When a two-dimensional structure of ZrTiSeS₃O₂ (+4% equibiaxial in-plane strain) is calculated with LDA (remark: doubtful), the mean electron effective mass is 0.70 electron masses.
When InGa₂Al₃N₆ (No. 8) (+0.5% axial strain in the [001] direction) is calculated with r2SCAN, the mean electron effective mass is 0.25 electron masses.
When Ge2ZrSnO6 (Fm-3m) is calculated with PBEsol, the mean electron effective mass is 0.30 electron masses.
We ran PBE on In₂Ga₃AlP₆ (No. 156) and found that its mean electron effective mass is 0.10 electron masses.
We ran LDA on Sn₂SSe₃ (No. 164) ((0001) in-plane biaxial strain of +1%) and found that its mean electron effective mass is 0.32 electron masses.
When B₄N₃P (No. 166) is calculated with r²SCAN+D3(BJ), the mean electron effective mass is 0.70 electron masses.
We ran PBE on B6AlSb7 (R3) and found that its mean electron effective mass is 0.35 electron masses.
We ran PBEsol on cotunnite (plumbous chloride) (No. 62) ((001) in-plane biaxial strain of +1.5%) (remark: doubtful) and found that its mean electron effective mass is 0.84 electron masses.
We ran LDA on TiMn₃O₆ (No. 146) and found that its mean electron effective mass is 3.72 electron masses.
When cubic perovskite AlBiO3 (Pm-3m) (at 10 GPa) is calculated with r²SCAN+SOC, the mean electron effective mass is 0.22 electron masses.
When Sc₂In₂Al₃N₇ (No. 160) (ε_biax = -3% in the (0001) plane, all other strains zero) is calculated with PBEsol, the mean electron effective mass is 0.48 electron masses.
We ran RPBE on Y2Sc2InN5 (R3m) (-0.75% uniaxial strain along [0001]) and found that its mean electron effective mass is 0.35 electron masses.
We ran PBE on CdZnS₂ (No. 156) (+0.75% axial strain in the [1-100] direction) and found that its mean electron effective mass is 0.14 electron masses.
When Ga₄Te₃Se (No. 156) (+3% axial strain in the [0001] direction) is calculated with PBE+D3, the mean electron effective mass is 0.13 electron masses.
When AlB3N4 (Amm2) is calculated with rVV10, the mean electron effective mass is 0.92 electron masses.
We ran PBE+D3(BJ)+U on K₂HgSiSe₄ (No. 82) and found that its mean electron effective mass is 0.31 electron masses.
When PbSrSn₂O₆ (No. 187) is calculated with r2SCAN (remark: doubtful), the mean electron effective mass is 0.62 electron masses.
We ran PBEsol on Li₆AsO₅Cl (No. 216) and found that its mean electron effective mass is 0.55 electron masses.
We ran AM05 on RbZn₂BO₃Br₂ (No. 155) and found that its mean electron effective mass is 0.44 electron masses.
We ran LDA on WMoSe4 (P-6m2) (+1.6% biaxial strain in the (0001) plane, other dimensions held) and found that its mean electron effective mass is 0.53 electron masses.
We ran r²SCAN+rVV10 on LiBiMoO₆ (No. 74) and found that its mean electron effective mass is 1.00 electron masses.
We ran r2SCAN on HfZr₃O₈ (No. 25) ((100) in-plane biaxial strain of +0.8%) and found that its mean electron effective mass is 0.88 electron masses.
We ran rSCAN on Ge₃Si₃N₈ (No. 166) ((0001) in-plane biaxial strain of +1.5%) and found that its mean electron effective mass is 0.28 electron masses.
When Cs2PbGeCl6 (P4/mmm) is calculated with LDA, the mean electron effective mass is 0.27 electron masses.